First-principles data

DFT-r2SCAN run on Ti7TaN8 (space group Fm-3m), dilute Br solute finished: heat of solution of Br on N's site = 3.98 eV, heat of solution of Br on N's site at saturation = 5.40 eV, change of volume by one atom of Br on N's site = 15.6 Å³
r2SCAN+rVV10 run on Al2Si2O7 (space group C2/c) finished: density = 3.22 g/cm³, energy above competing phases = 13 meV/atom, cohesive energy = 6.56 eV/atom [lab value: Al2Si2O7 (metakaolinite): density = 2.6 g/cm³ (298 K)]
HSE06 with spin-orbit coupling where it matters, averaged at 300 K, over all directions run on As3 In4 P1 (space group Pmm2) finished: mean hole mass in HSE06 = 0.42 mₑ
r2SCAN+rVV10 run on Ge1 S1 Se1 (space group P21/c) finished: shear modulus = 10 GPa, Young's modulus = 26 GPa
DFT-r2SCAN run on La2Zr2N3 (space group C2/m) finished: shear modulus = 75 GPa, Young's modulus = 188 GPa
DFT-r2SCAN run on Ga5 O12 Pr3 (space group Ia-3d) finished: volume = 12.5 Å³ per atom
DFT-r2SCAN run on antiperovskite Ca3BiN (space group Pm-3m) finished: net moment = 0.00 μB per atom
DFT-r2SCAN run on B2 H2 K2 O18 P4 Y2 (space group P-1) finished: electronic permittivity by r2SCAN = 2.51